PBEsol+DMFT gives LaNi2GeSb [P4/nmm] a largest local d moment surviving at long times in the paramagnet of 0.067 Bohr magnetons, a largest instantaneous d-electron local moment of 0.988 Bohr magnetons and a quasi-particle mass in units of the bare band mass of 1.223.
DFT (PBEsol) gives Zr₂InS₄ [P2/m] a D(E) averaged from about 0.4 eV below to about 0.4 eV above EF of 0.321 states/eV per atom.
r2SCAN+SOC predicts that a Sn-on-Al substitution (SnAl) (8-fold site) in NbRh₂Al₃ [P4/mmm] (on 1 of 12 sublattice sites) (remark: doubtful: it includes the strain energy of another functional's geometry) has a substitutional energy of 2.3 eV.
DFT (r2SCAN) gives the (10-10) face of C14 TiZn₂ (4.3 Å thick film) a D(E) averaged from about 0.2 eV below to about 0.2 eV above EF of 0.554 states/eV per atom, a spin polarization P close to the Fermi level of -1.10 % and a maximum spin magnetic moment on a single atom of 1.169 Bohr magnetons.
DFT (r2SCAN) predicts that the (010) face of Ag₂ZnIn₂S₅ [Cm] (4.0 Å thick film) has an average nearest-neighbor distance of 2.353 angstrom, a film thickness measured between the outermost atomic centers of 2.807 angstrom and a shortest interatomic contact of 2.252 angstrom.
PET-OMat-S (machine-learned potential) gives MgSc5Cu3Ni3 [Imm2] a bulk modulus B0 of 94 GPa.
DFT (PBEsol) predicts that neutral antisite In on the Ga sublattice (InGa) in Cu₂In₃Ga [P-4m2] (24-atom simulation cell, with respect to the elemental phases) has a formation enthalpy of 0.0 eV.
hybrid DFT (HSE06) predicts that a Sn-on-Al substitution (SnAl) (site 3 of 6) in RuCu₃Al₆ [P3m1] (on 1 of 24 sublattice sites) (remark: doubtful: it includes the strain energy of another functional's geometry) has a substitutional energy of 0.8 eV.
hybrid DFT (HSE06) gives Sc4Sb3Se [Pmm2] a D(E) averaged from about 0.4 eV below to about 0.4 eV above EF of 0.311 states/eV per atom.
DFT (PBEsol) gives the (001) face of V₄GaS₈ [F-43m] (14.3 Å thick film) a D(E) averaged from about 0.2 eV below to about 0.2 eV above EF of 0.607 states/eV per atom.
SevenNet-0 (machine-learned potential) predicts that neutral F in an interstitial position (Fᵢ) in ScIn₂Ga₂N₅ [R3m] (30-atom simulation cell, with respect to the elemental phases) has a formation enthalpy of -0.9 eV.
DFT (PBEsol) predicts that TiSiNbGe₃ [C2] has a lowest zone-center optical phonon frequency (negative if imaginary) of 111.5 cm^-1.
DFT (PBEsol) gives Ta substituting for Hf in Hf2Co3NiSi4 [P-4m2] (1 in 8) a D(E) averaged from about 0.4 eV below to about 0.4 eV above EF of 0.579 states/eV per atom, a spin polarization P close to the Fermi level of 0.72 % and a maximum spin magnetic moment on a single atom of 0.383 Bohr magnetons.
PET-OMAD-S (machine-learned potential) predicts that HfSe₄ [P4/mcc] has an E_f of -0.8 eV/atom.
rev-vdW-DF2 predicts that Pb on a lattice site (PbAs) in gray As [R-3m] (3.12% Pb doping, +2.4% biaxial strain in the (0001) plane) has a unit-cell edge length a of 3.907 angstrom, a lattice parameter c of 10.40 angstrom, a ⟨d⟩ from the doped site to its 3 NNs of 2.833 angstrom and a relative change in mean atomic volume of 2.361 %.
Measurements on bulk Ag2SnTe3 (phase not stated) find a band gap of 0.08 eV (thermal gap, transport). HISS gives the (010) surface of Ag2SnTe3 [Fdd2] (13.5 Å film) a calculated electronic band gap of 1.0 eV.